Relaxed structures from a DFT study of the aqueous oxidation of the Si-Si bond of SiH2(SiH3)-SiH3 (a cluster model of silicon) by HO2⁻; 6 further explicit waters, multistep oxidation

They can include metastable forms and fragments. Learned potentials proposed many of the starting structures.

The reactants' complex (21 H, 8 O and 3 Si atoms, charge -1, singlet), relaxed in B3LYP-D4 in a continuum of water:
32
pbc="F F F"
Si -0.542 2.16 -2.913
Si 0.745 0.212 -3.1
Si 2.82 0.446 -2.044
O 0.194 0.443 -0.356
O 0.545 1.434 0.662
O 0.929 -1.738 0.684
O -1.289 -1.082 3.603
O -2.341 -0.011 -0.143
O -1.72 -2.406 1.156
O -1.787 1.302 2.248
O 1.488 -1.124 3.256
H 0.057 3.119 -1.951
H -1.931 1.858 -2.477
H -0.644 2.866 -4.224
H 0.974 -0.067 -4.554
H 0.008 -0.973 -2.588
H 2.89 1.7 -1.251
H 3.11 -0.703 -1.145
H 3.93 0.503 -3.04
H -0.233 1.42 1.269
H -0.758 -2.344 0.949
H 1.604 -2.148 0.124
H -0.304 -1.078 3.593
H -1.522 -1.615 2.807
H -1.354 0.202 -0.307
H -2.816 0.248 -0.946
H 0.668 -0.838 0.219
H -2.099 -1.654 0.648
H -2.223 0.931 1.45
H -1.628 0.507 2.813
H 1.376 -1.344 2.293
H 1.853 -0.226 3.264

The products' complex (21 H, 8 O and 3 Si atoms, charge -1, singlet), relaxed in B3LYP-D4 in a continuum of water:
32
pbc="F F F"
Si -2.404 -2.887 0.409
Si -0.083 -2.805 0.788
Si -1.41 0.782 2.525
O 0.529 -1.352 0.282
O -0.526 0.754 1.171
O 1.887 1.958 1.052
O 1.17 3.112 -1.378
O 3.049 -0.284 -0.262
O 2.26 0.88 -2.704
O -1.252 1.706 -1.162
O -0.122 -0.545 -2.35
H -2.697 -2.816 -1.048
H -3.086 -1.744 1.072
H -2.985 -4.15 0.942
H 0.606 -3.865 0.008
H 0.206 -3.037 2.231
H -0.909 1.795 3.505
H -1.396 -0.537 3.228
H -2.843 1.114 2.264
H 0.09 -0.488 0.67
H 2.422 1.225 0.675
H 0.986 1.546 1.16
H 1.492 2.814 -0.493
H 0.252 2.763 -1.401
H 2.222 -0.777 -0.061
H 2.879 0.1 -1.153
H 1.44 0.333 -2.707
H 1.954 1.733 -2.317
H -1.057 1.37 -0.232
H -2.173 2.006 -1.156
H -0.645 0.24 -2.068
H 0.143 -0.941 -1.492

An intermediate (21 H, 8 O and 3 Si atoms, charge -1, singlet), relaxed in B3LYP-D4 in a continuum of water:
32
pbc="F F F"
Si -0.902 1.251 -3.608
Si 0.732 -0.215 -2.778
Si 2.026 0.973 -1.191
O 0.997 -0.022 0.16
O 1.406 0.336 1.514
O 1.366 -2.69 0.279
O -2.047 0.713 2.829
O -1.696 -0.228 0.256
O -1.24 -2.837 1.24
O -0.066 2.511 2.205
O -0.085 -1.259 3.3
H -1.939 1.487 -2.562
H -1.601 0.738 -4.82
H -0.31 2.571 -3.957
H 0.017 -1.452 -2.346
H 1.61 -0.606 -3.92
H 1.504 2.229 -0.57
H 3.274 0.406 -0.597
H 2.749 1.71 -2.36
H 0.908 1.181 1.689
H -0.34 -2.93 0.848
H 1.515 -3.02 -0.619
H -1.43 0.039 3.194
H -2.107 0.438 1.884
H -2.097 0.136 -0.547
H -0.713 -0.087 0.164
H 1.277 -1.702 0.18
H -1.58 -2.016 0.824
H -0.854 1.971 2.472
H -0.361 3.03 1.442
H -0.521 -1.902 2.696
H 0.509 -0.753 2.701

An intermediate (21 H, 8 O and 3 Si atoms, charge -1, singlet), relaxed in B3LYP-D4 in a continuum of water:
32
pbc="F F F"
Si -3.269 -0.056 -1.39
Si -1.163 0.551 -2.231
Si 0.091 -1.054 -3.397
O -0.267 0.18 -0.526
O -0.416 -1.208 -0.124
O -0.977 1.774 1.6
O 1.477 -0.998 3.188
O 1.737 1.706 2.442
O -1.219 -0.89 2.469
O 2.179 -1.873 0.598
O 2.272 0.883 -0.102
H -4.213 1.098 -1.508
H -3.352 -0.513 0.026
H -3.862 -1.142 -2.228
H -1.838 0.988 -3.581
H -0.583 1.908 -1.963
H 0.877 -0.394 -4.483
H -0.822 -2.013 -4.09
H 1.065 -1.873 -2.62
H -0.802 -1.131 0.79
H -0.093 1.92 1.997
H -0.77 1.261 0.78
H 1.629 -0.035 3.067
H 1.788 -1.387 2.338
H 2.333 2.38 2.801
H 2.051 1.524 1.521
H -1.3 0.082 2.347
H -0.303 -0.996 2.823
H 2.578 -1.025 0.324
H 1.248 -1.767 0.29
H 1.331 0.643 -0.344
H 2.594 1.455 -0.814
